Relaxed structures from a DFT study of Ca on Al's site in Al7BN8 (Cm)

They can include metastable forms and reference structures, such as a clean host or a free molecule. Learned potentials proposed many of the starting structures, and made any amorphous part.

A periodic cell (Al104B15CaN120, atomic moments summing to 0.7 μB), relaxed in r2SCAN with forces of up to 0.17 eV/Å left:
240
Lattice="9.7746 -9.1373 5.2844 -9.7746 -9.1373 -5.2844 4.8652 -9.1373 -10.5552" pbc="T T T"
Al 0.053 -22.858 -13.14
Al 0.067 -19.799 -13.133
N -1.855 -19.665 -13.071
Al 0.181 -16.772 -13.062
Al -4.898 -16.74 -13.117
Al 0.06 -13.694 -13.142
N -1.744 -16.927 -12.638
N 0.808 -21.329 -12.288
N -4.243 -15.233 -12.271
N 0.818 -15.209 -12.267
B -2.441 -18.317 -12.172
N 0.679 -18.313 -12.238
Al -2.421 -15.154 -12.168
N 2.965 -21.318 -10.676
N 2.968 -15.229 -10.672
N -1.919 -12.186 -10.681
N 3.081 -24.335 -10.553
N -1.91 -18.303 -10.606
Al -0.017 -12.182 -10.556
Al 0.116 -21.325 -10.532
Al 0 -18.292 -10.527
N 3.131 -18.276 -10.521
Al -4.913 -15.228 -10.546
N -1.752 -15.212 -10.476
Al 0.127 -15.22 -10.508
Al 4.867 -15.232 -10.549
N 3.123 -12.186 -10.535
Al 2.476 -10.695 -9.65
N 5.231 -25.915 -9.616
Al 2.465 -22.869 -9.644
N 5.48 -22.819 -9.636
N 0.61 -19.786 -9.62
Al 2.49 -19.77 -9.637
N 5.483 -19.824 -9.632
N 0.604 -16.78 -9.631
Al 2.489 -16.785 -9.638
N -4.281 -16.725 -9.632
Al -2.404 -16.718 -9.608
N 5.484 -16.727 -9.63
N -4.283 -13.731 -9.635
Al -2.406 -13.715 -9.61
N 0.608 -13.672 -9.627
Al 2.49 -13.67 -9.639
N 5.481 -13.736 -9.632
N 0.597 -10.689 -9.637
N 5.49 -10.636 -9.637
Al 4.937 -22.858 -7.864
Al 4.947 -19.788 -7.854
Al 9.829 -19.811 -7.855
Al 4.951 -16.765 -7.851
Al 9.826 -16.743 -7.857
Al -4.827 -13.693 -7.855
Al 4.951 -13.693 -7.854
Al -4.831 -10.672 -7.865
Al 4.954 -10.664 -7.86
Al 0.063 -10.648 -7.86
N 3.022 -22.975 -7.8
N 7.916 -22.741 -7.814
N 7.909 -19.929 -7.795
Al 0.068 -19.813 -7.846
N 3.032 -19.678 -7.796
N 3.033 -16.878 -7.799
Al 0.069 -16.741 -7.848
N -1.849 -16.626 -7.783
N 7.91 -16.631 -7.798
N -1.849 -13.824 -7.785
N 7.911 -13.834 -7.797
Al 0.07 -13.71 -7.849
N 3.034 -13.576 -7.8
N -6.745 -10.821 -7.848
N 3.032 -10.773 -7.806
N -1.849 -10.537 -7.804
N 2.981 -7.481 -7.759
N 0.652 -21.325 -6.988
Al 2.491 -21.328 -6.985
N 5.698 -21.328 -7.013
B 7.321 -21.309 -6.992
N 10.415 -21.323 -6.988
N 0.817 -18.276 -7.012
B 2.449 -18.277 -6.994
N 5.538 -18.279 -6.992
Al 7.379 -18.275 -6.974
N 10.572 -18.278 -7.02
N -4.068 -15.226 -7.016
B -2.437 -15.226 -6.985
N 0.655 -15.227 -6.994
Al 2.496 -15.228 -6.985
N 5.701 -15.229 -7.013
B 7.331 -15.233 -6.992
N 10.409 -15.232 -6.998
B -7.321 -12.197 -7.016
N -4.235 -12.18 -6.996
Al -2.394 -12.173 -6.978
N 0.82 -12.177 -7.017
B 2.45 -12.172 -7.002
N 5.538 -12.177 -6.995
Al 7.378 -12.188 -6.978
N -4.043 -9.136 -7.037
B -2.434 -9.134 -7.016
N 0.639 -9.142 -6.986
Al 2.475 -9.141 -6.971
N 5.707 -9.131 -6.993
N 2.975 -18.278 -5.406
N 12.711 -18.299 -5.417
N -1.91 -15.227 -5.397
N 7.869 -15.234 -5.398
N -6.794 -12.235 -5.411
N 2.975 -12.171 -5.416
N -6.546 -9.338 -5.382
N -1.927 -9.131 -5.395
N 2.966 -6.091 -5.39
N 3.129 -21.332 -5.265
Al 5.003 -21.321 -5.254
Al 0.125 -18.273 -5.253
Al 4.875 -18.276 -5.276
N 8.024 -18.276 -5.253
Al 9.908 -18.27 -5.252
Al 14.61 -18.282 -5.279
Al -0.009 -15.228 -5.277
N 3.134 -15.227 -5.264
Al 5.011 -15.23 -5.257
Al 9.774 -15.238 -5.272
Al -4.896 -12.185 -5.279
N -1.747 -12.181 -5.259
Al 0.125 -12.179 -5.262
Al 4.874 -12.183 -5.281
N 8.014 -12.185 -5.25
Al -4.736 -9.183 -5.286
Al -0.023 -9.133 -5.274
Al 0.106 -6.094 -5.252
N 3.127 -9.134 -5.25
Al 4.999 -9.138 -5.239
N 0.606 -19.825 -4.364
Al 2.486 -19.839 -4.384
N 5.495 -19.774 -4.359
Al 7.376 -19.76 -4.363
Al -2.39 -16.784 -4.363
N 5.503 -16.779 -4.365
Al 7.382 -16.785 -4.366
N 0.612 -16.723 -4.361
Al 2.496 -16.718 -4.368
N 10.405 -16.728 -4.354
Al 12.315 -16.719 -4.365
N -4.272 -13.683 -4.362
Al -2.393 -13.67 -4.37
N 0.606 -13.726 -4.368
Al 2.486 -13.726 -4.399
N 5.504 -13.678 -4.369
Al 7.382 -13.684 -4.367
Al -7.267 -10.673 -4.401
Al -2.378 -10.7 -4.358
N 0.606 -10.631 -4.359
Al 2.488 -10.626 -4.367
Al -2.427 -7.582 -4.371
N 0.599 -7.639 -4.354
Al 2.48 -7.646 -4.361
N 0.599 -4.546 -4.356
Al 2.482 -4.538 -4.365
N 10.363 -13.732 -4.346
N -4.244 -10.705 -4.344
N 5.489 -10.689 -4.348
Al 7.365 -10.729 -4.323
N -4.363 -7.585 -4.342
Ca -7.174 -7.622 -4.248
Al 0.083 -16.756 -2.576
Al 9.856 -16.763 -2.582
Al 4.955 -16.744 -2.587
N 3.041 -13.779 -2.589
Al 0.072 -13.689 -2.586
Al 4.955 -13.712 -2.596
Al 9.834 -13.694 -2.57
Al 0.083 -10.673 -2.578
Al 4.948 -10.648 -2.57
Al 0.06 -7.604 -2.579
Al 4.951 -7.623 -2.568
Al 0.072 -4.582 -2.575
N -1.843 -16.877 -2.523
N 7.938 -16.878 -2.524
N 3.048 -16.637 -2.541
N -1.846 -13.574 -2.529
N 7.922 -13.578 -2.516
N -1.829 -10.793 -2.518
N 7.924 -10.791 -2.5
N 3.034 -10.519 -2.524
N 3.035 -7.738 -2.521
N -1.871 -7.494 -2.523
N -1.844 -4.698 -2.516
N 3.033 -4.459 -2.527
N 0.662 -18.275 -1.718
Al 2.509 -18.301 -1.735
Al -2.392 -15.225 -1.719
N 0.816 -15.211 -1.74
N 5.562 -15.228 -1.743
Al 7.395 -15.233 -1.712
N 10.572 -15.224 -1.72
B 12.199 -15.236 -1.701
B 2.471 -15.145 -1.728
B -2.426 -12.191 -1.719
N 0.665 -12.182 -1.714
Al 2.506 -12.169 -1.715
N 5.706 -12.184 -1.734
B 7.336 -12.188 -1.708
Al -2.351 -9.162 -1.691
N 0.818 -9.133 -1.735
B 2.453 -9.131 -1.721
N 5.543 -9.136 -1.711
Al 7.384 -9.139 -1.689
B -2.418 -6.075 -1.705
N 0.652 -6.097 -1.713
Al 2.495 -6.097 -1.701
Al -2.381 -3.043 -1.704
N 0.82 -3.05 -1.738
N 3.035 -15.024 -0.284
N 7.864 -12.186 -0.114
N 2.981 -9.128 -0.121
Al 0.088 -15.224 0.013
Al 4.885 -15.184 -0.043
N 7.999 -15.235 0.031
Al -0.002 -12.183 -0.002
Al 5.017 -12.175 0.022
Al 9.761 -12.185 0.008
N 3.144 -12.135 0.014
Al 0.14 -9.137 0.028
Al 4.881 -9.135 0.006
N 8.023 -9.137 0.031
N 3.138 -6.104 0.022
Al 5.015 -6.093 0.027
Al 0.136 -3.049 0.021
N 5.51 -13.723 0.926
Al 7.385 -13.735 0.921
Al 2.495 -13.632 0.869
Al 2.496 -10.673 0.914
N 5.504 -10.631 0.924
Al 7.384 -10.628 0.918
Al 2.499 -7.584 0.916
N 5.503 -7.64 0.921
Al 2.497 -4.62 0.913
Al 9.85 -10.648 2.702
N 7.929 -10.542 2.756
B 7.338 -9.144 3.561

A periodic cell (Al104B15CaN120, charge +2, atomic moments summing to 0.7 μB), relaxed in r2SCAN with forces of up to 0.22 eV/Å left:
240
Lattice="9.7746 -9.1373 5.2844 -9.7746 -9.1373 -5.2844 4.8652 -9.1373 -10.5552" pbc="T T T"
Ca -2.543 -17.395 -14.244
N -1.313 -15.731 -13.539
Al -4.955 -16.67 -13.115
Al 0.079 -13.629 -13.11
N -1.88 -19.651 -13.034
N 0.808 -21.295 -12.298
N 0.615 -18.19 -12.311
N -4.187 -15.213 -12.301
N 0.937 -15.111 -12.24
Al -2.375 -14.893 -12.229
B -2.582 -18.744 -11.992
N 2.971 -21.302 -10.687
N -1.933 -18.338 -10.693
N 3.015 -15.2 -10.657
N 3.129 -24.316 -10.578
Al 0.001 -18.261 -10.579
Al -4.885 -15.206 -10.565
N -1.734 -15.208 -10.557
N -1.91 -12.112 -10.632
Al -0.011 -12.139 -10.55
Al 0.12 -21.315 -10.542
N 3.122 -18.261 -10.546
Al 0.153 -15.192 -10.533
N 3.148 -12.158 -10.534
Al 2.477 -22.859 -9.661
N 0.598 -19.754 -9.661
Al 2.485 -19.751 -9.657
N 0.598 -16.764 -9.661
Al 2.496 -16.765 -9.66
N -4.273 -16.716 -9.661
Al -2.405 -16.696 -9.668
N -4.257 -13.714 -9.66
Al 2.469 -10.675 -9.665
N 5.542 -10.617 -9.659
N 5.204 -25.925 -9.61
N 5.513 -22.82 -9.641
N 5.497 -19.819 -9.641
N 5.501 -16.726 -9.641
Al -2.377 -13.692 -9.63
N 5.51 -13.719 -9.64
N 0.616 -13.646 -9.637
Al 2.501 -13.644 -9.649
N 0.607 -10.653 -9.634
Al 4.933 -22.813 -7.861
Al 0.08 -19.797 -7.871
Al 4.949 -19.751 -7.86
Al 9.838 -19.768 -7.855
Al 0.069 -16.73 -7.876
Al 4.953 -16.748 -7.868
Al -4.803 -13.682 -7.879
Al 0.078 -13.698 -7.864
Al 4.956 -13.695 -7.869
N -6.734 -10.786 -7.852
Al -4.82 -10.656 -7.869
Al 4.937 -10.702 -7.902
Al 0.068 -10.629 -7.866
N 3.037 -22.957 -7.815
N 7.922 -19.816 -7.798
N 3.03 -19.65 -7.82
N 3.034 -16.863 -7.824
N -1.847 -16.625 -7.835
N 7.919 -16.589 -7.804
N -1.838 -13.819 -7.805
N 7.937 -13.83 -7.822
N 3.043 -13.558 -7.808
N 3.045 -10.76 -7.823
N -1.84 -10.511 -7.802
N 2.973 -7.464 -7.757
N 7.92 -22.415 -7.678
B -7.297 -12.201 -7.053
N 0.663 -21.308 -7.014
Al 2.503 -21.305 -7
N 5.684 -21.269 -7.009
N 10.448 -21.259 -6.971
B 7.352 -21.184 -6.96
N 0.821 -18.26 -7.037
B 2.453 -18.268 -7.028
N 5.54 -18.243 -6.993
Al 7.381 -18.213 -6.971
N 10.586 -18.244 -7.025
N -4.057 -15.22 -7.038
B -2.43 -15.213 -7.015
N 0.66 -15.218 -7.016
Al 2.499 -15.218 -7.018
N 5.709 -15.216 -7.023
B 7.345 -15.236 -7.009
N 10.422 -15.209 -7.001
Al 7.38 -12.258 -6.973
N -4.215 -12.17 -7.018
Al -2.378 -12.162 -6.997
N 0.833 -12.164 -7.026
B 2.454 -12.174 -7.017
N 5.547 -12.179 -7.002
N 5.758 -9.172 -6.999
N -4.037 -9.126 -7.046
B -2.408 -9.134 -7.02
N 0.657 -9.125 -7.005
Al 2.478 -9.137 -6.981
N -6.748 -12.276 -5.452
N 2.986 -18.274 -5.431
N 12.713 -18.287 -5.436
N -1.904 -15.225 -5.424
N 7.867 -15.218 -5.405
N 2.991 -12.166 -5.419
N -6.516 -9.307 -5.364
N -1.856 -9.163 -5.423
N 2.99 -6.083 -5.406
N 3.141 -21.312 -5.277
Al 5.015 -21.288 -5.257
Al 0.122 -18.271 -5.283
Al 4.886 -18.257 -5.28
Al 9.911 -18.241 -5.257
Al -0.011 -15.223 -5.305
N 3.137 -15.221 -5.293
Al 5.016 -15.222 -5.271
Al 9.775 -15.22 -5.28
Al -4.852 -12.197 -5.3
N -1.74 -12.181 -5.272
Al 0.129 -12.169 -5.275
Al 4.884 -12.183 -5.28
N 8.011 -12.191 -5.254
Al -4.69 -9.162 -5.287
Al 0.024 -9.144 -5.29
N 3.132 -9.137 -5.258
Al 0.149 -6.073 -5.265
N 8.027 -18.236 -5.248
Al 4.986 -9.136 -5.219
Al 2.487 -16.734 -4.459
Al 2.486 -13.717 -4.452
Al -7.229 -10.764 -4.516
N 0.618 -19.81 -4.382
Al 2.497 -19.826 -4.393
N 5.498 -19.744 -4.357
Al -2.392 -16.775 -4.386
N 5.494 -16.754 -4.35
Al 7.382 -16.759 -4.359
N 0.615 -16.72 -4.386
N 10.422 -16.701 -4.36
Al 12.329 -16.7 -4.388
N -4.255 -13.688 -4.375
Al -2.383 -13.671 -4.391
N 0.615 -13.725 -4.38
N 5.493 -13.68 -4.353
Al 7.381 -13.688 -4.359
N 10.374 -13.716 -4.357
N -4.247 -10.71 -4.35
Al -2.365 -10.695 -4.373
N 5.501 -10.687 -4.352
N 0.625 -10.637 -4.357
Al 2.498 -10.631 -4.361
N -4.085 -7.653 -4.406
Al -2.248 -7.605 -4.403
N 0.613 -7.633 -4.364
Al 2.495 -7.636 -4.371
N 0.63 -4.527 -4.369
Al 2.507 -4.523 -4.387
Al 7.379 -19.715 -4.346
Al 7.373 -10.753 -4.295
Al 0.054 -16.787 -2.616
Al 4.973 -16.725 -2.572
Al 9.861 -16.742 -2.589
N 3.014 -16.573 -2.575
N 3.011 -13.89 -2.567
Al -4.786 -13.703 -2.6
Al 0.052 -13.663 -2.609
Al 4.966 -13.729 -2.574
Al 9.84 -13.683 -2.579
Al 0.084 -10.66 -2.581
Al 4.955 -10.655 -2.566
Al -4.768 -10.619 -2.584
Al 0.099 -7.595 -2.575
Al 4.967 -7.62 -2.584
Al -4.477 -7.451 -2.644
Al 0.122 -4.566 -2.585
N 3.055 -4.447 -2.551
N -1.84 -16.853 -2.546
N 7.933 -16.85 -2.519
N -1.843 -13.561 -2.544
N 7.913 -13.578 -2.515
N -1.839 -10.767 -2.522
N 7.935 -10.788 -2.503
N 3.045 -10.566 -2.521
N 3.053 -7.748 -2.535
N -1.818 -7.469 -2.515
N -1.774 -4.654 -2.504
B 2.336 -15.239 -2.223
N 0.878 -15.229 -1.796
N 0.667 -18.265 -1.732
Al 2.505 -18.278 -1.707
Al -2.384 -15.209 -1.729
N 5.506 -15.221 -1.654
Al 7.385 -15.22 -1.686
N 10.593 -15.206 -1.733
B 12.202 -15.22 -1.708
B -2.42 -12.164 -1.725
N 0.66 -12.185 -1.72
Al 2.491 -12.203 -1.695
N 5.7 -12.191 -1.732
B 7.349 -12.192 -1.703
Al -2.365 -9.117 -1.715
N 0.837 -9.135 -1.739
B 2.463 -9.136 -1.717
N 5.55 -9.135 -1.728
Al 7.39 -9.127 -1.711
N 0.689 -6.084 -1.72
Al 2.525 -6.095 -1.719
B -2.349 -6.003 -1.678
Al -2.355 -3.009 -1.708
N 0.855 -3.033 -1.749
N 7.885 -12.171 -0.129
N 2.996 -9.143 -0.139
Al 0.143 -15.233 0.015
N 8.056 -15.203 0.023
Al 0.004 -12.176 -0.002
N 3.155 -12.217 0.026
Al 5.046 -12.187 0.036
Al 9.783 -12.171 -0.012
Al 0.14 -9.132 0.016
Al 4.895 -9.133 -0.008
N 8.025 -9.125 0.011
Al 0.037 -6.084 0
N 3.158 -6.115 0.004
Al 5.03 -6.093 0.008
Al 0.151 -3.045 0
Al 5.046 -15.254 0.128
Al 7.452 -13.712 0.939
Al 2.518 -10.671 0.91
N 5.506 -10.626 0.916
Al 7.39 -10.617 0.903
Al 2.515 -7.59 0.903
N 5.506 -7.636 0.91
Al 2.522 -4.639 0.895
N 3.35 -15.24 1.007
N 5.586 -13.689 0.967
Al 2.493 -13.548 1.108
Al 9.865 -10.644 2.68
N 7.947 -10.515 2.739
Al 4.972 -7.581 2.689
B 7.337 -9.133 3.55
Al 9.725 -9.142 5.244

A periodic cell (Al41B6CaN48, charge +2, net moment 1 μB), relaxed in HSE06 with forces of up to 0.18 eV/Å left:
96
Lattice="9.7657 0 0.0055 4.8829 -9.1373 0.0027 -0.0177 0 -10.5579" pbc="T T T"
N 8.014 -3.108 -10.543
Al 9.897 -3.089 -10.539
Al 9.92 -6.158 -10.438
Al 2.517 -1.632 -9.788
N 10.603 -7.675 -9.69
Al 12.481 -7.637 -9.705
N 5.518 -4.589 -9.651
Al 7.347 -1.578 -9.667
N 10.406 -1.513 -9.658
N 5.082 -7.702 -9.604
N 8.216 -6.138 -9.566
Al 2.52 -4.637 -9.647
N 10.429 -4.58 -9.595
N 5.474 -1.606 -9.626
Al 7.359 -4.445 -9.473
Ca 7.161 -8.247 -8.988
N 8.459 -6.622 -8.29
Al 10.183 -7.459 -7.937
Al 4.964 -4.548 -7.868
Al 4.943 -1.474 -7.861
Al 9.797 -1.55 -7.899
Al 4.789 -7.553 -7.8
N 3.081 -4.691 -7.801
Al 9.815 -4.527 -7.841
N 7.897 -1.546 -7.813
N 2.98 -1.367 -7.766
N 12.71 -7.439 -7.72
N 7.887 -4.156 -7.694
N 10.341 -9.055 -7.023
Al 12.204 -9.107 -6.962
N 5.582 -6.095 -7.024
Al 7.391 -5.788 -6.979
Al 2.479 -3.111 -6.98
N 5.675 -2.989 -7.005
N 10.417 -3.011 -6.987
B 7.324 -2.928 -6.969
N 0.857 -0.029 -7.007
N 10.677 -5.973 -6.949
B 12.239 -6.035 -6.936
B 2.281 -0.476 -6.727
N 12.762 -6.08 -5.381
N 7.84 -2.988 -5.378
N 2.932 -0.086 -5.429
Al 4.881 -6.082 -5.285
N 8.005 -6.094 -5.301
Al 9.888 -6.081 -5.257
N 3.107 -3.065 -5.264
Al 4.982 -3.035 -5.261
Al 9.738 -3.035 -5.275
Al 4.863 -0.002 -5.294
N 12.854 -9.133 -5.25
Al 0.062 -0.014 -5.233
Al 7.333 -7.609 -4.47
N 5.475 -7.599 -4.389
N 10.335 -7.637 -4.366
Al 12.231 -7.637 -4.366
N 5.496 -4.588 -4.377
Al 7.367 -4.563 -4.422
Al 2.466 -4.549 -4.373
N 5.456 -1.489 -4.367
N 10.36 -1.548 -4.356
N 10.343 -4.54 -4.345
Al 2.46 -1.634 -4.311
Al 7.337 -1.479 -4.343
Al 4.914 -7.675 -2.609
Al 9.827 -7.619 -2.579
N 7.871 -7.463 -2.6
N 7.875 -4.785 -2.561
Al 4.916 -4.556 -2.607
Al 9.826 -4.616 -2.571
Al 4.929 -1.552 -2.581
Al 9.823 -1.545 -2.579
N 12.778 -7.758 -2.535
N 3.008 -4.466 -2.548
N 3.015 -1.699 -2.529
N 7.907 -1.441 -2.53
B 7.2 -6.129 -2.235
N 5.753 -6.124 -1.802
N 5.701 -0.025 -1.779
N 10.363 -6.115 -1.671
Al 12.229 -6.113 -1.718
B 2.451 -3.101 -1.748
N 5.536 -3.074 -1.736
Al 7.363 -3.084 -1.706
N 10.575 -3.08 -1.74
B 7.315 -0.059 -1.738
N 0.657 -0.02 -1.744
Al 2.492 -0.024 -1.703
N 3.008 -3.145 -0.174
N 7.846 -0.105 -0.211
N 3.237 -0.16 -0.068
Al 9.706 -0.074 -0.058
Al 5.02 -6.127 0.002
N 12.919 -6.071 -0.039
Al 4.899 -3.089 -0.02
Al 5.076 -0.036 -0.002

A periodic cell (Al41B6CaN48, charge +1), relaxed in HSE06:
96
Lattice="9.7657 0 0.0055 4.8829 -9.1373 0.0027 -0.0177 0 -10.5579" pbc="T T T"
N 8.012 -3.096 -10.551
Al 5.03 -6.124 -10.545
Al 9.895 -3.103 -10.529
Al 9.829 -6.148 -10.415
Al 2.5 -1.61 -9.769
N 10.605 -7.663 -9.695
Al 12.485 -7.626 -9.701
N 8.098 -6.163 -9.706
N 5.509 -4.567 -9.659
Al 7.348 -1.579 -9.667
N 10.392 -1.523 -9.659
N 5.084 -7.708 -9.609
Al 2.518 -4.642 -9.64
N 10.436 -4.589 -9.592
N 5.476 -1.596 -9.626
Al 7.369 -4.473 -9.504
Ca 7.241 -8.102 -9.056
N 8.545 -6.518 -8.268
Al 10.162 -7.425 -7.942
Al 9.749 -4.636 -7.858
Al 4.985 -4.544 -7.872
Al 9.792 -1.578 -7.899
Al 4.934 -1.462 -7.863
Al 4.818 -7.571 -7.808
N 3.104 -4.697 -7.797
N 7.892 -1.532 -7.813
N 2.973 -1.377 -7.77
N 12.743 -7.441 -7.713
N 7.84 -4.126 -7.708
Al 12.203 -9.092 -6.968
N 10.341 -9.041 -7.03
N 5.599 -6.101 -7.029
Al 7.416 -5.787 -7.011
Al 2.456 -3.136 -6.989
N 10.392 -3.064 -7.008
N 5.659 -2.969 -7.002
B 7.304 -2.912 -6.987
N 0.853 -0.045 -7.008
N 10.734 -5.987 -6.918
B 12.266 -6.043 -6.921
B 2.28 -0.474 -6.75
N 12.791 -6.082 -5.357
N 7.837 -2.982 -5.378
N 2.934 -0.086 -5.44
Al 9.747 -9.134 -5.299
Al 4.9 -6.083 -5.29
N 8.014 -6.085 -5.31
Al 9.901 -6.082 -5.258
N 3.096 -3.068 -5.269
Al 4.972 -3.03 -5.264
Al 9.735 -3.047 -5.291
N 12.852 -9.13 -5.248
Al 0.063 -0.017 -5.239
Al 7.343 -7.605 -4.483
N 5.484 -7.604 -4.39
N 10.339 -7.637 -4.359
Al 12.237 -7.633 -4.36
Al 2.47 -4.552 -4.366
N 5.498 -4.582 -4.378
Al 7.369 -4.559 -4.431
N 10.355 -1.555 -4.363
N 5.452 -1.485 -4.369
N 10.347 -4.541 -4.338
Al 2.457 -1.631 -4.322
Al 7.335 -1.478 -4.346
Al 4.917 -7.672 -2.608
Al 9.828 -7.612 -2.572
N 7.872 -7.462 -2.609
N 7.874 -4.78 -2.566
Al 4.915 -4.555 -2.605
Al 9.826 -4.618 -2.565
Al 4.925 -1.545 -2.582
Al 9.823 -1.548 -2.581
N 12.78 -7.754 -2.53
N 3.007 -4.464 -2.54
N 3.012 -1.696 -2.539
N 7.907 -1.438 -2.535
B 7.202 -6.127 -2.236
N 5.754 -6.122 -1.81
N 5.704 -0.022 -1.78
N 10.357 -6.113 -1.658
Al 12.221 -6.111 -1.697
B 2.447 -3.099 -1.737
N 5.531 -3.067 -1.738
Al 7.361 -3.079 -1.706
N 10.572 -3.08 -1.737
B 7.319 -0.054 -1.734
N 0.657 -0.021 -1.746
Al 2.494 -0.023 -1.707
N 2.997 -3.131 -0.167
N 7.848 -0.101 -0.212
N 3.246 -0.177 -0.082
N 12.942 -6.065 -0.036
Al 4.888 -3.076 -0.017
Al 9.712 -0.076 -0.05
Al 5.082 -0.026 0

A periodic cell (Al41B6CaN48, charge -1), relaxed in HSE06 with forces of up to 0.14 eV/Å left:
96
Lattice="9.7657 0 0.0055 4.8829 -9.1373 0.0027 -0.0177 0 -10.5579" pbc="T T T"
Al 4.934 -6.085 -10.54
N 8.024 -3 -10.54
Al 9.894 -3.04 -10.535
Al 7.376 -4.504 -9.683
Al 2.516 -1.543 -9.68
Ca 7.416 -7.658 -9.607
N 5.187 -7.642 -9.625
N 10.322 -7.59 -9.624
Al 12.277 -7.582 -9.64
Al 2.469 -4.608 -9.645
N 5.486 -4.552 -9.64
N 10.366 -4.584 -9.625
N 5.523 -1.578 -9.618
Al 7.378 -1.55 -9.634
N 10.389 -1.487 -9.642
Al 4.962 -4.59 -7.861
Al 9.831 -4.561 -7.855
Al 4.955 -1.526 -7.859
Al 9.872 -1.518 -7.856
Al 4.885 -7.6 -7.835
Al 9.865 -7.644 -7.795
N 12.739 -7.479 -7.75
N 3.039 -4.714 -7.804
N 7.915 -4.457 -7.804
N 7.945 -1.649 -7.797
N 3.05 -1.417 -7.812
N 8.016 -7.775 -7.476
N 5.714 -9.116 -6.996
N 5.544 -6.1 -6.989
N 10.59 -6.079 -6.994
B 12.203 -6.104 -6.981
Al 2.507 -3.054 -7.003
N 5.719 -3.057 -7.016
B 7.341 -3.05 -6.998
N 10.43 -3.046 -6.999
N 5.562 -0.043 -6.969
Al 7.386 -0.02 -6.962
B 7.373 -9.074 -6.9
Al 7.392 -6.104 -6.92
N 12.746 -6.099 -5.394
N 7.859 -3.04 -5.425
Al 4.879 -6.094 -5.272
N 3.136 -3.064 -5.279
Al 9.758 -3.051 -5.289
Al 5.009 -3.046 -5.266
N 2.969 -0.043 -5.318
Al 4.868 -0.014 -5.266
N 8.011 -6.064 -5.197
Al 9.884 -6.091 -5.245
Al 0.14 -0.001 -5.248
N 8.028 -0.002 -5.243
Al 12.263 -7.651 -4.359
N 10.38 -7.645 -4.363
N 5.484 -4.589 -4.36
Al 7.362 -4.57 -4.371
Al 2.5 -4.545 -4.379
N 10.388 -4.538 -4.365
Al 2.48 -1.599 -4.365
N 10.365 -1.563 -4.356
N 5.503 -1.511 -4.353
Al 7.382 -1.492 -4.365
N 5.502 -7.586 -4.35
Al 7.386 -7.581 -4.337
Al 4.979 -7.618 -2.567
Al 9.835 -7.611 -2.581
Al 4.958 -4.551 -2.577
N 7.918 -4.629 -2.574
Al 9.83 -4.573 -2.592
N 3.027 -1.717 -2.561
Al 4.944 -1.541 -2.577
Al 9.846 -1.516 -2.575
N 12.822 -7.744 -2.521
N 7.929 -7.496 -2.514
N 3.043 -4.449 -2.539
N 7.931 -1.385 -2.527
N 10.436 -6.09 -1.752
N 5.735 -0.003 -1.77
N 5.706 -6.072 -1.728
Al 12.264 -6.093 -1.725
B 7.364 -6.003 -1.706
B 2.464 -3.07 -1.739
N 10.596 -3.055 -1.737
N 5.549 -3.04 -1.71
Al 7.392 -3.023 -1.702
Al 2.522 -0.05 -1.739
N 0.672 -0.005 -1.714
B 7.337 -0.008 -1.737
N 7.935 -5.875 -0.282
N 2.984 -3.106 -0.141
N 3.271 -0.24 -0.127
N 7.819 -0.015 -0.149
Al 9.78 -6.062 -0.032
N 12.842 -6.075 0.004
Al 4.88 -3.048 0.004
Al 5.073 -0.041 -0.001
Al 9.716 -0.01 -0.007
